Simulation summary

MgCdTe<sub>2</sub> [Pmc2<sub>1</sub>], Ag substitutional on Mg, on 1 of 8 sublattice sites | HSE06+SOC (remark: doubtful: the k-mesh, or the interpolation on it, may be too coarse) | calculated widest gap near the Fermi level: 1.645 eV
PtPd<sub>8</sub>Zn<sub>2</sub>(100) slab [C2/m], film thickness 13.4 Å | DFT (LDA) | density of states within about 0.2 eV of the Fermi level: 1.182 states/eV per atom
Cu<sub>2</sub>SnS<sub>2</sub>Se(110) slab [Cmc2<sub>1</sub>], film thickness 5.8 Å | HLE17 | electron affinity: 5.54 eV
In3GaSe3S, sheet | DFT (LDA) (remark: doubtful) | electron affinity: 4.61 eV
Ca<sub>2</sub>SnBiO<sub>6</sub> [R3], neutral Sn-on-Ca antisite (site 1 of 2), 30-site supercell, all Δμ = 0 relative to the elemental phases | DFT (LDA) (remark: doubtful: it includes the strain energy of another functional's geometry) | formation energy: 1.46 eV
Nb<sub>2</sub>W<sub>2</sub>S<sub>7</sub>Te [Cm], Ta substitutional on Nb (6-fold site), on 1 of 8 sublattice sites | GFN1-xTB (tight binding) | density of states within about 0.4 eV of the Fermi level: 0.771 states/eV per atom
Sc4CNSe2 [P2/m] | DFT-PBEsol | density of states within about 0.4 eV of the Fermi level: 0.274 states/eV per atom
Nb2WMo8 [C2/m], (001) surface, 20.4 Å film | DFT-PBEsol | work function: 3.82 eV